Calculated properties

With PBEsol, we obtain for In2GaN3 [P-3m1] (-2% biaxial strain in the (0001) plane) a length of lattice vector a of 3.125 Å, a c-axis lattice parameter of 7.922 Å, a volumetric mass density of 8.459 g cm⁻³, an average distance from each atom to its closest neighbor of 2.211 Å, a shortest N–X distance (X in the first shell) of 2.149 Å and a maximum distance from N to its first-shell neighbors of 2.292 Å.

Calculations on K2HgSiSe4 [I-42m] (-1.2% uniaxial strain along [001]) with r2SCAN yield a length of lattice vector a of 8.046 Å, a c-axis lattice parameter of 6.776 Å, a volumetric mass density of 4.715 g cm⁻³, an average distance from each atom to its closest neighbor of 2.609 Å, a shortest K–X distance (X in the first shell) of 3.328 Å and a maximum distance from K to its first-shell neighbors of 4.023 Å.

Calculations on the lutetium scandium indium sulfide LuScIn4S8 [C2/m] with PBEsol yield a length of lattice vector a of 13.48 Å, a b-axis lattice constant of 7.694 Å, a c-axis lattice parameter of 7.701 Å, a volumetric mass density of 4.740 g cm⁻³, an average distance from each atom to its closest neighbor of 2.569 Å and an angle β between the conventional lattice vectors a and c of 124.8 deg.

With r2SCAN, we obtain for Ti2FeIr2PdAl2 [P-4m2] a length of lattice vector a of 4.216 Å, a c-axis lattice parameter of 6.295 Å, a volumetric mass density of 10.34 g cm⁻³ and an average distance from each atom to its closest neighbor of 2.604 Å.

Calculations on Al3P2As [P3m1] (-0.75% uniaxial strain along [1-100]) with r2SCAN yield a length of lattice vector a of 3.897 Å, a c-axis lattice parameter of 9.607 Å, a volumetric mass density of 2.848 g cm⁻³, an average distance from each atom to its closest neighbor of 2.379 Å, a shortest Al–X distance (X in the first shell) of 2.369 Å and a maximum distance from Al to its first-shell neighbors of 2.452 Å.

In the lab, ZrSe2 (P-3m1) shows a density of 5.47 g/cm³. With HSE06+D3, we obtain for the zirconium selenide ZrSe2 [R-3m] a length of lattice vector a of 3.776 Å, a c-axis lattice parameter of 19.46 Å, a volumetric mass density of 5.163 g cm⁻³, an average distance from each atom to its closest neighbor of 2.683 Å, a shortest Zr–X distance (X in the first shell) of 2.683 Å and a maximum distance from Zr to its first-shell neighbors of 2.683 Å.

With r2SCAN, we obtain for LiHSe [Cc] a length of lattice vector a of 5.866 Å, a b-axis lattice constant of 5.860 Å, a c-axis lattice parameter of 6.380 Å, a volumetric mass density of 2.638 g cm⁻³, an average distance from each atom to its closest neighbor of 1.847 Å and a Li–neighbour distance averaged over the 12 closest atoms of 2.999 Å.

Measurements on SiO2 (coesite, C2/c) find a = 7.143, c = 12.36 Å (296 K, monoclinic setting with gamma = 120 deg, X-ray diffraction, on the paper's own axes). Measurements on unstrained SiO2 (moganite, C2/c) find a density of 2.52 g/cm³. With r2SCAN, we obtain for coesite (SiO2) (+2.4% biaxial strain in the (100) plane) a length of lattice vector a of 7.127 Å, a b-axis lattice constant of 12.69 Å, a c-axis lattice parameter of 7.306 Å, a volumetric mass density of 2.802 g cm⁻³, an average distance from each atom to its closest neighbor of 1.619 Å and a shortest Si–X distance (X in the first shell) of 1.615 Å.

With r2SCAN, we obtain for Mg2ZnS3 [Cc] a length of lattice vector a of 6.821 Å, a b-axis lattice constant of 11.83 Å, a c-axis lattice parameter of 6.812 Å, a volumetric mass density of 2.690 g cm⁻³, an average distance from each atom to its closest neighbor of 2.378 Å and an angle β between the conventional lattice vectors a and c of 109.3 deg.

With r2SCAN+D3(BJ), we obtain for the zirconium titanium tin sulfide ZrTiSnS6 [P3m1] (+2% uniaxial strain along [11-20]) a length of lattice vector a of 3.596 Å, a c-axis lattice parameter of 17.40 Å, a volumetric mass density of 3.793 g cm⁻³, an average distance from each atom to its closest neighbor of 2.510 Å, a shortest Zr–X distance (X in the first shell) of 2.540 Å and a maximum distance from Zr to its first-shell neighbors of 2.557 Å.

With r2SCAN, we obtain for the nickel tin antimonide NiSnSb [Pmn2_1] a length of lattice vector a of 3.504 Å, a b-axis lattice constant of 5.469 Å, a c-axis lattice parameter of 6.505 Å, a volumetric mass density of 7.969 g cm⁻³ and an average distance from each atom to its closest neighbor of 2.550 Å.

With PBEsol, we obtain for the calcium titanium fluoride CaTiF6 [C2/m] a length of lattice vector a of 10.07 Å, a b-axis lattice constant of 5.817 Å, a c-axis lattice parameter of 5.816 Å, a volumetric mass density of 2.410 g cm⁻³, an average distance from each atom to its closest neighbor of 1.916 Å and an angle β between the conventional lattice vectors a and c of 125.3 deg.